Computed values

bare amorphous HfO2, bis(ethylcyclopentadienyl)ruthenium adsorbed on a full inhibitor layer of aniline (bound by aniline → C6H6N* + H*; 1.7 per nm²), 1.19 nm² cell, gas at 10 Pa; transition-state theory on HSE06-D3(BJ)//r2SCAN+rVV10 (remark: not checked against measurements; crowded by its periodic images; one patch of a glass that a learned potential made; with estimated vibrations); base-10 logarithm of the equilibrium fractional coverage of the intact adsorbate at 250 °C, without reactions -3.7